With DFT (PBE), we obtain for tetrataenite (FeNi) (remark: without LO-TO splitting) a highest-frequency Γ mode without LO–TO splitting of 293 1/cm.